Simulation summary

| Compound | Space group | Functional | Remark | Result |
|---|---|---|---|---|
| triclinic Sc2BrCl5 | P1, no. 1 | r²SCAN+D3(BJ) | - | hole mass (harmonic mean over directions) 2.061 m_e; highest zone-centre vibration of the computed cell 351.9 cm⁻¹; energy of mixing from ScBr3 and ScCl3 in the R-3 structure 1.967 meV/atom |
| tetragonal Cd2GeSiAs4 | I-4, no. 82 | DFT-r2SCAN | - | hole mass (harmonic mean over directions) 0.106 m_e |
| AlSiTe | R-3m | r²SCAN+rVV10 | - | hole mass (harmonic mean over directions) 0.345 m_e |
| rhombohedral Sn3H12GaN | R3m, no. 160 | vdW-DF2 | - | hole mass (harmonic mean over directions) 1.654 m_e |
| trigonal Zn3Se2Te | P3m1, no. 156 | r²SCAN-L | - | hole mass (harmonic mean over directions) 0.312 m_e |
| Lu2S2Te | P-3m1 | DFT-r2SCAN | - | hole mass (harmonic mean over directions) 0.370 m_e |
| AuCuGa2O4 | P-6m2 | LDA (VWN) | doubtful: the gap is so narrow that the bands may be inverted | hole mass (harmonic mean over directions) 0.409 m_e |
| CsNaPdH2 | R3m | N12 | - | hole mass (harmonic mean over directions) 2.107 m_e |